First-principles data

## chalcopyrite copper aluminum disulfide (I-42d, tetragonal), p-type carriers
r²SCAN with spin–orbit coupling results
Seebeck coefficient at 300 K and a carrier concentration of 1e+18 cm⁻³: 564 uV/K
Seebeck coefficient at 300 K and a carrier concentration of 1e+19 cm⁻³: 370 uV/K
Seebeck coefficient at 300 K and a carrier concentration of 1e+20 cm⁻³: 201 uV/K
Seebeck coefficient at 300 K and a carrier concentration of 1e+21 cm⁻³: 98 uV/K

## Y2Hf2O5Se2 (I4/mmm), electrons
r²SCAN with spin–orbit coupling results
Seebeck coefficient at 300 K and a carrier concentration of 1e+18 cm⁻³: -558 uV/K
Seebeck coefficient at 300 K and a carrier concentration of 1e+19 cm⁻³: -361 uV/K
Seebeck coefficient at 300 K and a carrier concentration of 1e+20 cm⁻³: -178 uV/K
Seebeck coefficient at 300 K and a carrier concentration of 1e+21 cm⁻³: -36 uV/K